First-principles data

hexagonal Mn$_{2}$Te$_{3}$ (P6$_{3}$/mcm), (10$\bar{1}$1) surface plane, thickness t = 8.1 Å / DFT-r2SCAN / calculated E$_{g}$: 0.00 eV
monoclinic Hf$_{3}$Pt$_{2}$Se$_{10}$ (C2/m) / LDA (VWN) / calculated E$_{g}$: 0.39 eV
hexagonal Mg$_{3}$Sc$_{3}$Pd$_{2}$Au (P$\bar{6}$2m) / HSE12 / calculated E$_{g}$: 0.00 eV
orthorhombic HfZrGe$_{2}$ (Pmc2$_{1}$), (010) surface plane, thickness t = 10.7 Å / r²SCAN+SOC / calculated E$_{g}$: 0.00 eV
hexagonal ScSH (P$\bar{6}$m2), (11$\bar{2}$0) surface plane, thickness t = 3.5 Å / TASK / calculated E$_{g}$: 1.30 eV
tetragonal Fe$_{5}$Pt$_{2}$PdNi$_{2}$ (P4/mmm), (110) surface plane, thickness t = 3.7 Å / DFT-HSE06 / calculated E$_{g}$: 0.00 eV
cubic TiNbWAl (F$\bar{4}$3m), (110) surface plane, thickness t = 4.5 Å / DFT-HSE06 / calculated E$_{g}$: 0.00 eV
orthorhombic KPbF$_{2}$Br (Cmcm), (100) surface plane, thickness t = 11.9 Å / HISS / calculated E$_{g}$: 5.48 eV